DFT results

TaW2Se4Te2 [P3m1, trigonal]
functional: DFT-LDA
DOS within ~0.2 eV of EF: 0.530 states/eV per atom

WTi2O6 [P-31m, trigonal]
functional: DFT (PBEsol)
DOS within ~0.2 eV of EF: 0.524 states/eV per atom
spin polarization P close to the Fermi level: 44.42 %
max. atomic spin moment ms: 0.668 Bohr magnetons

MgGa6Al [P4/mmm, tetragonal], at p = 5 GPa
functional: OFR2
DOS within ~0.2 eV of EF: 0.355 states/eV per atom

NiRhPdGa [F-43m], -2% biaxial strain in the (001) plane
functional: PBEsol+SOC
DOS within ~0.2 eV of EF: 1.144 states/eV per atom
max. atomic spin moment ms: 0.526 Bohr magnetons
largest single-atom μ_orb (magnitude): 0.075 Bohr magnetons

NbMoCN [P3m1, trigonal]
functional: DFT (r2SCAN)
DOS within ~0.2 eV of EF: 0.376 states/eV per atom

Ca3Au2AgAl3 [P-62m, hexagonal]
functional: DFT (PBEsol)
remark: doubtful
DOS within ~0.2 eV of EF: 0.603 states/eV per atom

MgInFeCl6 [P312, trigonal]
functional: DFT (PBEsol)
DOS within ~0.2 eV of EF: 0.740 states/eV per atom
spin polarization P close to the Fermi level: -55.66 %
max. atomic spin moment ms: 3.464 Bohr magnetons

PtNi2Ga [I-4m2, tetragonal], at p = 7.5 GPa
functional: DFT (PBEsol)
DOS within ~0.2 eV of EF: 1.204 states/eV per atom
average band velocity magnitude at EF: 2.255 10⁵ m/s

CoAu4Mg3 [I4/mmm, tetragonal]
functional: LDA (VWN)
DOS within ~0.2 eV of EF: 0.691 states/eV per atom
spin polarization P close to the Fermi level: -56.47 %
max. atomic spin moment ms: 1.541 Bohr magnetons

Cu3Al5 [C2/m]
functional: MVS
DOS within ~0.2 eV of EF: 0.294 states/eV per atom

InSnSb [F-43m, cubic]
functional: r2SCAN+D3(BJ)
DOS within ~0.2 eV of EF: 0.644 states/eV per atom
average band velocity magnitude at EF: 9.843 10⁵ m/s

TaSi3C2Ge2 [P-4m2]
functional: hybrid DFT (HSE06)
DOS within ~0.2 eV of EF: 0.292 states/eV per atom

Mn2Co3NiAu2N [Fmm2, orthorhombic], -2.25% biaxial strain parallel to (001)
functional: hybrid DFT (HSE06)
DOS within ~0.2 eV of EF: 0.325 states/eV per atom
spin polarization P close to the Fermi level: -45.64 %
max. atomic spin moment ms: 3.606 Bohr magnetons

VWCN [P3m1, trigonal]
functional: DFT-LDA
DOS within ~0.2 eV of EF: 0.558 states/eV per atom

NbPt2S4Se2 [C2/m], at 6 GPa
functional: r2SCAN+D3(BJ)
DOS within ~0.2 eV of EF: 0.441 states/eV per atom

Cd2RhAl3 [R-3m, rhombohedral], at p = 10 GPa
functional: DFT (PBEsol)
DOS within ~0.2 eV of EF: 0.286 states/eV per atom
shear modulus (VRH average): 62.61 GPa
E_VRH: 164.9 GPa
elastic stiffness constant C11: 218.4 GPa
elastic stiffness constant C12: 88.53 GPa
elastic stiffness constant C13: 118.7 GPa

Hf2Nb2B3 [C2/m, monoclinic], +2% biaxial strain in (001), no Poisson relaxation
functional: DFT (r2SCAN)
DOS within ~0.2 eV of EF: 0.414 states/eV per atom
half-trace of the in-plane stress tensor (compression negative): 7.323 GPa

Cs2Rb2Hg2PAs [Pm, monoclinic]
functional: DFT-LDA
DOS within ~0.2 eV of EF: 0.188 states/eV per atom

Ta2TiMoSi4 [Pmm2, orthorhombic], +1% strain applied along the [010] axis
functional: hybrid DFT (HSE06)
DOS within ~0.2 eV of EF: 0.296 states/eV per atom
ΔE vs. the undeformed cell: 1.259 meV per atom
uniaxial stress (+ tensile, − compressive): 2.550 GPa

HfNb2MoC4 [C2/m, monoclinic], +1.5% strain applied along the [001] axis
functional: MS-PBEl
DOS within ~0.2 eV of EF: 0.398 states/eV per atom
ΔE vs. the undeformed cell: 2.844 meV per atom
uniaxial stress (+ tensile, − compressive): 5.422 GPa

WPt2Co [Cmcm, orthorhombic]
functional: v2-sregTM
DOS within ~0.2 eV of EF: 0.856 states/eV per atom
spin polarization P close to the Fermi level: -40.69 %
max. atomic spin moment ms: 0.760 Bohr magnetons

AgSmSe2 [R-3m, rhombohedral], at the lattice parameters of NaSmSe2
functional: mBEEF
DOS within ~0.2 eV of EF: 0.785 states/eV per atom
average band velocity magnitude at EF: 1.900 10⁵ m/s
spin polarization P close to the Fermi level: 94.59 %
max. atomic spin moment ms: 5.322 Bohr magnetons

Au4Mn2Li3 [C2/m, monoclinic]
functional: hybrid DFT (HSE06)
DOS within ~0.2 eV of EF: 0.290 states/eV per atom
spin polarization P close to the Fermi level: -22.49 %
max. atomic spin moment ms: 4.521 Bohr magnetons

Hf4Ti2SiGe3 [Amm2], -2.4% uniaxial strain along [100]
functional: DFT (r2SCAN)
DOS within ~0.2 eV of EF: 0.712 states/eV per atom
ΔE vs. the undeformed cell: 5.937 meV per atom
uniaxial stress (+ tensile, − compressive): -4.387 GPa